formula	case	theory	remark	result
amorphous InZnO_x (In/Zn = 5/1)	In atom (neighbours O at 2.07, 2.15, 2.19, 2.29 and 2.42 Å; H at 1.91 Å; nearest metal In at 3.22 Å; 1.91 Å from the defect) at an O vacancy holding one H (charge -1; as H on metal; the missing O was bonded to 3 In; nearest metals In at 1.8 Å, In at 2.1 Å, In at 2.4 Å, In at 3.4 Å and In at 3.6 Å)	LAK on r2SCAN geometries	such values missed their lab check, which had only other elements; a learned potential made the glass; it may ionize in a larger cell; metals trap two of the electrons, and in HSE06 such forms are almost never as stable as charge +1	¹¹⁵In NQCC (C_Q) 235 MHz; EFG asymmetry parameter η 0.75
amorphous InZnO_x (In/Zn = 2/1)	In atom (bonded to 6 O; 3.44 Å from the defect) at interstitial H (charge -1; as H on metal; nearest metals In at 1.7 Å, Zn at 1.8 Å, In at 2.1 Å, In at 3.3 Å and In at 3.4 Å)	r²SCAN	such values missed their lab check, which had only other elements; a learned potential made the glass; usually not the lowest form at this charge	¹¹⁵In NQCC (C_Q) 136 MHz; EFG asymmetry parameter η 0.59
non-crystalline In–Ga–Zn oxide with [In]:[Ga]:[Zn] = 3:2:1	In atom (with a share of the trapped electrons; neighbours O at 2.15, 2.31, 2.32, 2.51, 2.55 and 2.65 Å; nearest metal In at 2.95 Å; 2.65 Å from the defect) at interstitial H (charge -1; as a hydroxyl; nearest metals Ga at 2.4 Å, Ga at 2.5 Å, Zn at 2.5 Å, In at 2.7 Å and In at 2.7 Å)	HSE06 on r2SCAN geometries	such values missed their lab check, which had only other elements; a learned potential made the glass; it may ionize in a larger cell; metals trap two of the electrons, and in HSE06 such forms are almost never as stable as charge +1	¹¹⁵In NQCC (C_Q) 255 MHz; EFG asymmetry parameter η 0.71
non-crystalline In–Ga–Zn oxide with [In]:[Ga]:[Zn] = 3:1:1	In atom (bonded to 6 O; 3.26 Å from the defect) at interstitial H (charge -1; as a hydroxyl; nearest metals In at 2.7 Å, In at 2.7 Å, In at 2.7 Å, In at 2.8 Å and Ga at 3.1 Å)	LAK on r2SCAN geometries	such values missed their lab check, which had only other elements; a learned potential made the glass; metals trap two of the electrons, and in HSE06 such forms are almost never as stable as charge +1; includes a lasting rearrangement of the glass; the sign means little, as η is near 1	¹¹⁵In NQCC (C_Q) 196 MHz
amorphous InGaO_x (In/Ga = 1/2)	In atom (bonded to 5 O; 2.95 Å from the defect) at interstitial H (charge -1; as H on metal; nearest metals In at 1.8 Å, Ga at 2.3 Å, Ga at 2.5 Å, In at 3.0 Å and In at 3.1 Å)	r²SCAN	such values missed their lab check, which had only other elements; a learned potential made the glass; usually not the lowest form at this charge; the sign means little, as η is near 1	¹¹⁵In NQCC (C_Q) 307 MHz; EFG asymmetry parameter η 0.91
amorphous InGaO_x (In/Ga = 3/1)	In atom (bonded to 6 O; 3.60 Å from the defect) at an O vacancy (charge +2; the missing O was bonded to 2 In and 2 Ga; nearest metals Ga at 2.2 Å, Ga at 2.3 Å, In at 2.3 Å, In at 2.4 Å and Ga at 3.6 Å)	HSE06 on r2SCAN geometries	such values missed their lab check, which had only other elements; a learned potential made the glass	¹¹⁵In NQCC (C_Q) 111 MHz
amorphous InGaO_x (In/Ga = 1/1)	In atom (bonded to 6 O; 3.76 Å from the defect) at interstitial H (charge +1; as a hydroxyl; nearest metals Ga at 2.5 Å, In at 2.7 Å, In at 2.7 Å, Ga at 2.8 Å and In at 3.1 Å)	LAK on r2SCAN geometries	such values missed their lab check, which had only other elements; a learned potential made the glass	¹¹⁵In NQCC (C_Q) 286 MHz
amorphous form of In2O3	In atom (bonded to 6 O; 3.93 Å from the defect) at interstitial H (charge -1; as a hydroxyl; nearest metals In at 2.7 Å, In at 2.8 Å, In at 2.9 Å, In at 3.2 Å and In at 3.7 Å)	LAK on r2SCAN geometries	such values missed their lab check, which had only other elements; a learned potential made the glass; metals trap two of the electrons, and in HSE06 such forms are almost never as stable as charge +1	¹¹⁵In NQCC (C_Q) 167 MHz
amorphous InGaO_x (In/Ga = 2/1)	In atom (bonded to 5 O at 2.05 to 2.41 Å), defect-free quenched configuration #5	r2SCAN with semicore states	such values missed their lab check, which had only other elements; a learned potential made the glass	¹¹⁵In NQCC (C_Q) 329 MHz
non-crystalline In–Ga–Zn oxide with [In]:[Ga]:[Zn] = 10:1:1	In atom (bonded to 6 O at 2.04 to 2.53 Å), defect-free quenched configuration #5	LAK on r2SCAN geometries	such values missed their lab check, which had only other elements; a learned potential made the glass	¹¹⁵In NQCC (C_Q) -314 MHz
non-crystalline In–Ga–Zn oxide with [In]:[Ga]:[Zn] = 2:1:3	In atom (bonded to 6 O at 2.10 to 2.30 Å), defect-free quenched configuration #6	r2SCAN with semicore states	such values missed their lab check, which had only other elements; a learned potential made the glass	¹¹⁵In NQCC (C_Q) -110 MHz
non-crystalline In–Ga–Zn oxide with [In]:[Ga]:[Zn] = 1:2:1	In atom (bonded to 6 O; 3.78 Å from the defect) at interstitial H (charge -1; as H on metal; nearest metals Zn at 1.7 Å, Ga at 1.9 Å, Zn at 2.4 Å, Ga at 2.5 Å and In at 3.4 Å)	r²SCAN	such values missed their lab check, which had only other elements; a learned potential made the glass; usually not the lowest form at this charge; the sign means little, as η is near 1	¹¹⁵In NQCC (C_Q) 192 MHz; EFG asymmetry parameter η 0.93
amorphous InZnO_x (In/Zn = 1/2)	In atom (bonded to 5 O at 2.09 to 2.21 Å), defect-free quenched configuration #3	LAK on r2SCAN geometries	such values missed their lab check, which had only other elements; a learned potential made the glass	¹¹⁵In NQCC (C_Q) 210 MHz
non-crystalline In–Ga–Zn oxide with [In]:[Ga]:[Zn] = 2:1:2	In atom (with a share of the trapped electrons; neighbours O at 2.14, 2.15, 2.20 and 2.34 Å; nearest metal Ga at 2.69 Å; 1.87 Å from the defect) at an O vacancy with one H 3.2 Å away (charge -1; as H on metal; the missing O was bonded to 1 In, 1 Ga and 2 Zn; the metals nearest to the vacant site are Ga at 1.5 Å, In at 1.9 Å, Zn at 2.2 Å, In at 3.0 Å and In at 3.6 Å)	HSE06 on r2SCAN geometries	such values missed their lab check, which had only other elements; a learned potential made the glass; metals trap two of the electrons, and in HSE06 such forms are almost never as stable as charge +1	¹¹⁵In NQCC (C_Q) -276 MHz; EFG asymmetry parameter η 0.68
non-crystalline In–Ga–Zn oxide with [In]:[Ga]:[Zn] = 3:1:2	In atom (bonded to 5 O; 2.69 Å from the defect) at an O vacancy holding one H (charge +1; as H on metal; the missing O was bonded to 3 In and 1 Ga; nearest metals Ga at 1.9 Å, In at 2.2 Å, In at 2.3 Å, In at 2.7 Å and Zn at 3.0 Å)	LAK on r2SCAN geometries	such values missed their lab check, which had only other elements; a learned potential made the glass	¹¹⁵In NQCC (C_Q) 145 MHz